With hybrid DFT (HSE06), we obtain for the (001) face of orthorhombic CrSi2 (chromium disilicide) (space group Fddd) (10.5 Å thick film) (remark: doubtful) a largest local magnetic moment (spin contribution) of 2.318 Bohr magnetons.
Calculations on a neutral Se vacancy in tetragonal Tl2SeBr6 (space group I4/m) (36-atom supercell, referenced to the pure elements) with MACE-MPA-0 (machine-learned potential) yield a defect formation energy of 1.98 eV.
Calculations on a Cr-on-Nb substitution in A15 triniobium aluminide (substituted fraction x = 1/24) with DFT (r2SCAN) yield a mean density of states in a window of roughly ±0.4 eV centred on E_F of 1.062 states/eV per atom, a spin polarization near the Fermi level of -3.12 %, a net spin magnetisation per cell of 4.787 Bohr magnetons and a largest local magnetic moment (spin contribution) of 3.187 Bohr magnetons.
Calculations on P substituting for O in MoO2 (space group Fm-3m) (1 in 32) with DFT (r2SCAN) yield an energy of substitution of 7.15 eV.
With DFT (r2SCAN), we obtain for an As-on-Se substitution (site 1 of 3) in orthorhombic Ag3BiSe4 (space group Pmn2_1) (substituted fraction x = 1/16) an energy of substitution of 0.95 eV.
Calculations on the (11-20) surface of UPt (space group R-3m) (5.7 Å film) with DFT-PBEsol yield a net spin moment of 0.77 μB per atom.
With HSE06+D3(BJ), we obtain for a neutral In vacancy (site 1 of 3) in monoclinic InTe (indium(II) telluride) (space group C2/m) (36 atoms per supercell) (remark: doubtful) a net spin magnetisation per cell of 1 Bohr magnetons.
Calculations on the (100) face of tetragonal Mg2LaPd2 (space group I4/mmm) (4.1 Å thick film) with optB88-vdW (remark: doubtful: it includes the strain energy of another functional's geometry) yield an E_surf of 1.07 J/m2.
Calculations on the (100) face of monoclinic Sr2Pd2Ga (space group C2/c) (9.8 Å thick film) with hybrid DFT (HSE06) yield a calculated E_gap of 0.00 eV.
With hybrid DFT (HSE06), we obtain for neutral interstitial N in monoclinic Au8CuGe2 (space group C2/m) (33-atom supercell, referenced to the pure elements) (remark: doubtful: it includes the strain energy of another functional's geometry) a defect formation energy of 2.83 eV.
With DFT-PBEsol, we obtain for the (11-20) surface of TiZnGa (space group P-6m2) (4.2 Å film) a mean density of states in a window of roughly ±0.2 eV centred on E_F of 1.249 states/eV per atom.
Calculations on a neutral Ga vacancy in monoclinic CsGaSe2 (space group C2/c) (32 atoms per supercell) with DFT (r2SCAN) yield a net spin magnetisation per cell of 1 Bohr magnetons and a largest local magnetic moment (spin contribution) of 0.250 Bohr magnetons.
Calculations on the (001) face of orthorhombic KAs (space group P2_12_12_1) (11.5 Å thick film) with DFT-PBEsol yield an E_surf of 0.22 J/m2.
With SevenNet-l3i5 (machine-learned potential), we obtain for a neutral Cu-on-La antisite (15-fold site) in La3Fe2Cu2Si4 (space group Immm) (33-atom cell, from the pure elements) a defect formation energy of 2.93 eV.
With HISS, we obtain for a Ga-on-Al substitution in tetragonal Cu2ZnAlSe4 (space group I-42m) (substituted fraction x = 1/4) a mean density of states in a window of roughly ±0.4 eV centred on E_F of 0.390 states/eV per atom.
With DFT-PBEsol, we obtain for the (100) face of orthorhombic SrInP (space group Pnma) (3.7 Å thick film) an ionization potential (IP) of 3.65 eV.
With DFT-PBEsol, we obtain for AuBe5-type UPt5 (remark: doubtful) a mean density of states in a window of roughly ±0.4 eV centred on E_F of 1.491 states/eV per atom, a largest local magnetic moment (spin contribution) of 0.000 Bohr magnetons and a spin polarization near the Fermi level of 47.53 %.
With DFT-PBEsol, we obtain for the (100) face of monoclinic Mn2Pd6Ag (space group C2/m) (8.2 Å thick film) (remark: not the ground state) an E_surf of 1.92 J/m2.
Calculations on monoclinic TiNb4 (space group C2/m) with DFT (r2SCAN) yield a lattice constant a of 13.82 Å, a unit-cell parameter b of 4.610 Å, a lattice parameter c of 2.829 Å, a theoretical density of 7.821 g/cc, a mean nearest-neighbour distance of 2.809 Å and a β angle of the conventional unit cell of 98.85 deg.
Calculations on Ba2ScIrO6 (space group Fm-3m) with DFT (r2SCAN) yield a mean density of states in a window of roughly ±0.4 eV centred on E_F of 0.285 states/eV per atom, a spin polarization near the Fermi level of -81.16 % and a largest local magnetic moment (spin contribution) of 0.943 Bohr magnetons.
With DFT (r2SCAN), we obtain for the (010) face of triclinic Ir3Co4 (space group P-1) (10.4 Å thick film) (remark: doubtful) a vacuum work function of 4.92 eV.
Calculations on a neutral Ga vacancy (next to 4 As) in monoclinic Ga3Al4PAs6 (space group Cm) (28 atoms per supercell) with DFT (r2SCAN) yield an average nearest-neighbor outward relaxation at the defect site of -0.150 Å and a greatest distance moved by any host atom of 0.236 Å.
Calculations on monoclinic RuOs3P2O10 (space group C2/m) with DFT-PBEsol yield a V/N of 11.5 Å³ per atom.
With MACE-MPA-0 (machine-learned potential), we obtain for Sr2AgPdNi4Au4 (space group C2) a formation energy from the elements of -0.23 eV/atom.